DFT results

Cu4O3 (space group I41/amd), S substituting for Cu (2-fold site), 1 in 16 by PBEsol+DMFT → largest lasting moment of a d shell in the paramagnet 0.839 μB, largest instantaneous moment of a d shell 0.943 μB